| Compound | Case | Functional | Remark | Result |
|---|---|---|---|---|
| chlorine-terminated m-HfO2(-111) with a Cl surface density of 9.2 nm⁻² | ligand transfer Cl* + SiI(CH3)3 → I* + SiCl(CH3)3, which hands I to a top Hf atom (originally bonded to 4 O and 3 Cl), 1.31 nm² cell | rev-vdW-DF2//r²SCAN+rVV10 | not checked against measurements; a far lower form of the product probably exists; includes a rearrangement after desorption; includes the strain of a crowded layer | product desorption energy -1.48 eV |
| SnO2(110) (rutile, P4_2/mnm, clean surface) | etch step *OH + *OH → *O + H2O(g) (H2O forming from OH and a neighbouring OH; once the site has reacted with 2 HBr), 1.29 nm² cell | r²SCAN+rVV10 | not checked against measurements; includes a rearrangement after desorption; sensitive to the slab's thickness | desorption energy of the gas-phase product 0.90 eV |
| (2×1)-reconstructed Si0.5Ge0.5(100) surface with each dimer atom terminated by one hydrogen atom | etch step (*Ge)2(*SiH)Ge• + Cl2(g) → (*Ge)2(*SiH)GeCl + Cl(g) (the dangling bond taking Cl from Cl2), 1.22 nm² cell | r²SCAN+rVV10 | not checked against measurements; one random arrangement of the alloy; other bonds change too | desorption energy of the gas-phase product 1.66 eV |
| β-Si3N4(0001) (NH2: 6.0 nm⁻², NH: 6.0 nm⁻²) | etch step (*N)2SiF2 + HCl(g) + NH3(g) → (*N)SiClF2 + *NH + NH3(g) (HCl breaking the Si-N back bond, with NH3 as the proton's relay; once the site has reacted with 1 HF; the site also has a dative bond to *NH2), 1.50 nm² cell | rev-vdW-DF2//r²SCAN+rVV10 | not checked against measurements; a better way to the gas may need less; other bonds change too | desorption energy of the gas-phase product -0.05 eV |
| α-cristobalite SiO2(101) with single silanols (one OH per surface Si) at 4.9 per nm² | reaction O-Co(C5H5)* + H2S → O-Co(SH)* + CpH (co-reactant's ligand exchange; following O-H* + CoCp2 → O-Co(C5H5)* + CpH; the grafted Co is bonded to one O and one OH of the surface), 1.63 nm² cell | HSE06-D3(BJ)//r²SCAN+rVV10 | not checked against measurements; the reference surface isn't in its lowest form | desorption energy of the gaseous product 0.35 eV |
| amorphous Si2N2O surface with 1.7 NH2/nm², 3.4 OH/nm² and 3.4 NH/nm² | etch step (*O)2Si(OH)2 + H2O(g) + H2O(g) → (*O)Si(OH)3 + *OH + H2O(g) (H2O breaking the Si-O back bond, with a second H2O as the proton's relay; once the site has reacted with 1 H2O), at the Si that starts bonded to O at 1.61, O at 1.62, O at 1.64 and O at 1.65 Å, whose 1.65 Å bond breaks, 1.18 nm² cell | HSE06-D3(BJ)//r²SCAN+rVV10 | not checked against measurements; a better way to the gas may need less; its edge-sharing tetrahedra may be unusually reactive; one patch of a glass that a learned potential made; one site of one small amorphous model; the reference surface relaxed to a lower form; the surface is metastable, as it has a lower form | desorption energy of the gas-phase product 0.40 eV |
| Si(111) with one H on each top Si atom | etch step (*Si)SiBr3 + Br(g) → *Si• + SiBr4(g) (Br• breaking the last Si-Si back bond; once the site has reacted with 2 HBr), 1.15 nm² cell | RPBE//r²SCAN+rVV10 | not checked against measurements; its electronic state is in doubt; the path was followed in a higher electronic state | product desorption energy -0.28 eV |
| F/H-terminated GaN(10-10) (one F per surface Ga, one H per surface N) | etch step *GaF + *NH + HF(g) + HF(g) → *GaF-F + *NH-H + HF(g) (HF splitting its H-F bond over GaF and NH, with a second HF as the proton's relay), 0.99 nm² cell | HSE06-D3(BJ)//r²SCAN+rVV10 | not checked against measurements; a better way to the gas may need less | desorption energy of the gas-phase product 0.43 eV |
| bare hexagonal La2O3(0001) | etch step *OH + *OH → *O + H2O(g) (H2O forming from OH and a neighbouring OH; once the site has reacted with 2 HBr), 1.20 nm² cell | rev-vdW-DF2//r²SCAN+rVV10 | not checked against measurements; includes a rearrangement after desorption; the product is barely a minimum | desorption energy of the gas-phase product 0.36 eV |
| 4H-SiC(0001), with one H on each top Si atom | etch step (*C)3Si• + ClF3(g) → (*C)3SiF + ClF2(g) (the dangling bond taking F from ClF3), 0.98 nm² cell | HSE06-D3(BJ)//r²SCAN+rVV10 with a CCSD(T) cluster correction | not checked against measurements; a state is metallic, and so sensitive to the k-mesh; a structure isn't fully relaxed; its electronic state is in doubt; on the hexagonally stacked one of this polytype's two terraces | desorption energy of the gas-phase product 0.07 eV |